Within DFT (r2SCAN), a neutral Ge monovacancy (V_Ge) (next to 1 Ge and 3 Si) in Ge4Si9C (space group Cm) (28-atom cell) (remark: doubtful: a label or description may not fit the structure that was computed) is found to have a density of electronic states g(E) within roughly 0.4 eV on either side of the Fermi level of 0.180 states/eV per atom.
Al4SeS3Cl4 (space group P3m1) was studied in r²SCAN+D3(BJ), where its shear modulus (VRH average) equals 15.39 GPa, its Hill-averaged Young's modulus equals 38.94 GPa, its elastic constant C11 equals 91.42 GPa, its elastic constant C12 equals 27.17 GPa, its elastic constant C13 equals 6.13 GPa and its elastic constant C33 equals 30.31 GPa.
the (11-20) Ru7Co surface (space group P-6m2) (4.0 Å film) was studied in DFT (PBEsol), where its work function φ equals 4.5 eV.
The (010) surface of CoPt5 (space group Cmmm) (17.4 Å film) was studied in r²SCAN+rVV10, where its density of electronic states g(E) within roughly 0.2 eV on either side of the Fermi level equals 0.984 states/eV per atom, its DOS spin polarization near EF equals -8.09 % and its largest atomic spin magnetic moment equals 2.358 μ_B.
Within DFT (r2SCAN), Ba3Ga2 (space group C2/c) is found to have a volume of 37 Å^3/atom.
RhCu4Ag4 (space group I4/mmm) was studied in hybrid DFT (HSE06), where its calculated band gap equals 0.0 eV.
Within PET-OMat-S+D3(BJ) (machine-learned potential), a substitutional Na impurity at the Mo site (Na_Mo) in 2H-molybdenum(IV) selenide (space group P6_3/mmc) (1 in 8) is found to have a substitution energy E_sub of 3.7 eV.
Sb substituting for As in Ga4N2PAs (space group Amm2) (1 in 6) was studied in DFT (r2SCAN), where its cell parameter a equals 3.577 Å, its b-axis lattice constant equals 7.166 Å, its lattice constant c equals 10.07 Å, its average of the 4 shortest interatomic distances from the doping site equals 2.472 Å and its relative variation of the volume per atom equals 1.187 %.
Within MACE-MPA-0 (machine-learned potential), SrMgZn2Si2 (space group P-3m1) is found to have an enthalpy of formation of -0.3 eV/atom.
Within PET-OMat-S (machine-learned potential), the (100) surface of ScFeSi (space group P4/nmm) (7.8 Å film) is found to have a surface formation energy of 1.9 J m⁻².
Within r²SCAN+SOC, a neutral Zn monovacancy (V_Zn) (next to 4 S) in Cd3ZnS3Te (space group P1) (32-atom cell, from the pure elements) (remark: doubtful: it includes the strain energy of another functional's geometry) is found to have a formation energy of 3.8 eV.
Within MGGAC, a free-standing 2D crystal of HfZrS3Se (space group C2/m) (5 layers) (remark: doubtful) is found to have a CBM depth below vacuum of 5.5 eV.